First-principles data

tetragonal CsLaSi2O6 (space group P4/mmm), same cell size and shape as CsLaGe2O6 | DFT (PBEsol) | computed energy band gap 0.34 eV
monoclinic NbVS4 (space group C2/m) | r²SCAN+D3(BJ) | mean density of states in a window of roughly ±0.4 eV centred on EF 0.297 states/eV per atom | near-EF spin polarization -54.30 % | maximum local spin moment 1.206 Bohr magnetons
WSe3 (space group P-421m) | DFT-LDA (remark: doubtful: it includes the strain energy of another functional's geometry) | formation energy per atom 0.26 eV atom⁻¹
rhombohedral TaNb6Co6 (space group R-3m) | r2SCAN meta-GGA | formation energy per atom -0.11 eV atom⁻¹
trigonal HfTi2C2 (space group P3m1), 10 GPa | PET-OMat-S (machine-learned potential) | average volume per atom 12.7 Å^3/atom
tetragonal Ca2Ag5Al2 (space group P4/mmm) | PET-OMAD-S (machine-learned potential) | formation energy per atom -0.21 eV atom⁻¹
rhombohedral La4Tl3 (space group R-3) | PET-MAD-S 1.6 (machine-learned potential) (remark: without LO-TO splitting) | top zone-centre optical mode 107 1/cm
C2Cl4N3P (space group Cmcm) | HSE06+D3 | computed lowest direct bandgap 4.971 eV
rhombohedral SnPbSeTe (space group R3m) | rVV10 | average volume per atom 32.1 Å^3/atom
trigonal Pt2PdSe6 (space group P-31m), +0.75% [11-20]/[1-100] shear strain | HSE06+D3(BJ) | computed energy band gap 0.00 eV
tetragonal CuInGa4Se8 (space group P-42m) | DFT (PBEsol) | K0 43 GPa
hexagonal TmCuGe (space group P63mc), +2.4% axial strain in the [11-20] direction | HSE06 hybrid DFT | net magnetization 0.67 μ_B/atom
tetragonal RuRh2In3 (space group I4/mmm), +2.25% equibiaxial strain in (001) | PET-MAD-S 1.6 (machine-learned potential) | average volume per atom 16.9 Å^3/atom
tetragonal CaAg2GeS4 (space group I-42m), -1.5% axial strain in the [001] direction | PET-MAD-S 1.6 (machine-learned potential) | average volume per atom 21.5 Å^3/atom
rhombohedral CsHgAs3O6 (space group R3) | DFT-LDA | average electron effective mass 1.00 m_0
Ir2Sn (space group Pnma) | DFT (PBEsol) | average volume per atom 15.9 Å^3/atom
Sc2PdCu (space group P4/mmm) | r2SCAN meta-GGA | K0 106 GPa
CrI2 (space group Cmc21) | HSE06+D3 | computed energy band gap 2.14 eV
GeBr4 (space group I-42m), at 4.5 GPa | DFT-LDA (remark: doubtful) | hole effective mass (harmonic mean over directions) 0.685 m_0
triclinic Ca8Sn3GeP8 (space group P1) | vdW-DF | computed lowest direct bandgap 0.894 eV
Ta8Ru3Cd (space group P4/mmm) | DFT (PBEsol) | lowest zone-centre optic mode frequency (negative when imaginary) 42.63 1/cm
tetragonal SrLiSeF (space group P4/nmm) | DFT (PBEsol) (remark: doubtful) | hole effective mass (harmonic mean over directions) 0.722 m_0
La5As4P (space group I4/mmm) | PET-OMat-S (machine-learned potential) (remark: without LO-TO splitting) | top zone-centre optical mode 225 1/cm
stannite silver zinc tin sulfide, 1.5 GPa | r2SCAN meta-GGA | computed lowest direct bandgap 0.705 eV